Simulation summary

Formula & Symmetry & Case & Theory & Result \\
\hline
Al$_{2}$GaInO$_{6}$ & R3, rhombohedral & Si at the Ga position, 1 out of 4 & PET-OMat-S (machine-learned potential) & ΔE$_{sub}$ -0.80 eV \\
B$_{6}$Mo$_{2}$Ta & P6/mmm, hexagonal & neutral Ta vacancy, 36-atom cell, μ$_{i}$ = μ$_{i}$(pure element) & MACE-MPA-0 (machine-learned potential) & defect formation enthalpy ΔH$_{f}$ 1.90 eV \\
AsGaIn$_{2}$N$_{2}$ & Imm2, orthorhombic & - & DFT-PBEsol & mean density of states in a window of roughly ±0.2 eV centred on E$_{F}$ 0.164 states/eV per atom \\
Sc3InAlGaN6 & Cm & - & MACE-MPA-0 (machine-learned potential) & Debye temperature derived from elastic moduli 675.8 K \\
Ti4Cu2O & F-43m & - & DFT-PBEsol & mean density of states in a window of roughly ±0.4 eV centred on E$_{F}$ 1.032 states/eV per atom \\
soda niter (NaNO$_{3}$) & - & Ca at the Na position, 1 out of 8 & DFT-PBE & cell parameter a 5.139 angstrom; c lattice constant 17.21 angstrom; average distance from the impurity site to the 6 nearest atoms 2.384 angstrom; change in cell volume per atom 0.166 % \\
GaInS$_{2}$ & P$\bar{3}$m1, trigonal & - & DFT (LDA) & theoretical direct gap E$_{g}$,dir 0.797 eV \\
GaAlPSb & R3m & (11-20) surface, 8.3 Å film & HSE06@PBE & valence band maximum below the vacuum level 5.29 eV \\